First-principles data

Calculations on the H2 interstitial in amorphous InGaZnO4 with a low mass density of 5.53 g cm⁻³ (mean over sites beside voids) with r2SCAN + transition-state theory (remark: a learned potential made the glass; not checked against measurements) yield a log10 of the lowest-barrier hop rate per second for H2 migration, charge 0, at 100 °C of 3.8, a log10 of the lowest-barrier hop rate per second for H2 migration, charge 0, at 250 °C of 6.1 and a log10 of the lowest-barrier hop rate per second for H2 migration, charge 0, at 400 °C of 7.4.